DFT results

orthorhombic NiSi in Pnma, orthorhombic, Si excess of 0.2 at.%
functional: PBEsol + transition-state theory with r²SCAN vibrations
remark: the same calculation in r2SCAN missed its lab check on diffusion in compounds; a lower path may exist
Arrhenius activation energy at 300 °C of the net-transport (not tracer) diffusivity of Si (along b): 1.93 eV
log10 of the net-transport (not tracer) diffusivity of Si in cm²/s at 100 °C (along b): -31.7
log10 of the net-transport (not tracer) diffusivity of Si in cm²/s at 300 °C (along b): -22.4
log10 of the net-transport (not tracer) diffusivity of Si in cm²/s at 400 °C (along b): -19.9

orthorhombic ZrSi$_{2}$ in Cmcm, orthorhombic, Si excess of 0.2 at.%
functional: RPBE + transition-state theory with r²SCAN vibrations
remark: the same calculation in r2SCAN missed its lab check on diffusion in compounds; a lower path may exist
Arrhenius activation energy at 300 °C of the net-transport (not tracer) diffusivity of Si (along b): 3.04 eV
log10 of the net-transport (not tracer) diffusivity of Si in cm²/s at 100 °C (along b): -40.2
log10 of the net-transport (not tracer) diffusivity of Si in cm²/s at 300 °C (along b): -25.9
log10 of the net-transport (not tracer) diffusivity of Si in cm²/s at 400 °C (along b): -21.9

TiSi2 in Fddd, 0.2 at.% excess Ti, with a the shortest axis and c the longest
functional: RPBE + transition-state theory with r²SCAN vibrations
remark: the same calculation in r2SCAN missed its lab check on diffusion in compounds; leaves out a mechanism that could be faster; a lower path may exist
Arrhenius activation energy at 300 °C of the net-transport (not tracer) diffusivity of Si (along b): 1.97 eV
log10 of the net-transport (not tracer) diffusivity of Si in cm²/s at 100 °C (along b): -28.2
log10 of the net-transport (not tracer) diffusivity of Si in cm²/s at 300 °C (along b): -18.9
log10 of the net-transport (not tracer) diffusivity of Si in cm²/s at 400 °C (along b): -16.3